Simulation summary

amorphous Al2O3 surface with an F coverage of 7.2 nm⁻², reaction Al* + F* + Sn(acac)2(g) → Al(acac)* + SnF(acac)(g) at a top Al atom (originally bonded to 2 O and 2 F), cell area 1.11 nm² by HSE06-D3(BJ)//r2SCAN+rVV10 (remark: not checked against measurements; one patch of a glass that a learned potential made; the surface is metastable, as it has a lower form) => ΔE_rxn for the ligand-uptake step -0.99 eV
chlorinated monoclinic HfO2(-111), with 9.2 Cl per nm², reaction Hf(hfac)2* + Cl* + Hhfac(g) → Hf(hfac)3* + HCl(g) at a top Hf atom (originally bonded to 4 O and 3 Cl), 1.31 nm² cell by ωB97M-V//r2SCAN+rVV10 (remark: not checked against measurements; a state may be metastable; crowded by its periodic images; includes the strain of a crowded layer; may include a rearrangement of the surface) => ΔE_rxn for the ligand-uptake step -0.14 eV
(100) surface of β-ZrF4 with one ZrF4 unit added, reaction Zr(CH3)* + F* + CH4(g) → Zr(CH3)2* + HF(g) at the added Zr atom (originally bonded to 6 F), cell area 1.54 nm² by rev-vdW-DF2//r2SCAN+rVV10 (remark: not checked against measurements) => ΔE_rxn for the ligand-uptake step 2.50 eV
a-AlF3, reaction Al* + F* + Sn(acac)2(g) → Al(acac)* + SnF(acac)(g) at a top Al atom (originally bonded to 5 F), cell area 1.39 nm² by RPBE//r2SCAN+rVV10 (remark: not checked against measurements; one site of one small amorphous model) => ΔE_rxn for the ligand-uptake step -0.49 eV